crystal & symmetry & case & theory & remark & heat of formation [eV atom⁻¹] \\
\hline
Hf$_2$TiN$_3$ & I4/mmm & - & revTPSS & doubtful: it includes the strain energy of another functional's geometry & -1.8 \\
TiPb$_2$TaO$_6$ & Pmm2 & - & PBE & - & -2.2 \\
CaInAs & P6$_3$/mmc & - & PBE & - & -0.5 \\
W$_2$MoN$_3$ & R32 & R32 order with 42% unlike pairs & PBEsol & - & -0.4 \\